{"compound": "cyclo[C(C(C)(CH3))CCC(CH2)CHCH]* on Ru(0001)", "method": "rev-vdW-DF2", "shortest bond from adsorbate C to surface Ru [Å]": 1.99, "longest C-C bond length within the adsorbate [Å]": 1.50}